Computed values

HfTe2 [P63mc], at 1.5 GPa / r2SCAN+D3(BJ) / change in volume -4.940 %